formula  symmetry  system  theory  remark  result
intermetallic Hf4Rh3Zn  I4/mmm  (100)-oriented surface, 11.6 Å thin film  SevenNet-l3i5 (machine-learned potential)  doubtful: the cells may differ in a second way, such as a distortion that only some of them made, so their differences needn't come from the stated change  surface formation energy 1.11 J/m²
Hf3PtSe8 (hafnium platinum selenide)  C2/m  -  rVV10  -  calculated smallest direct gap 0.549 eV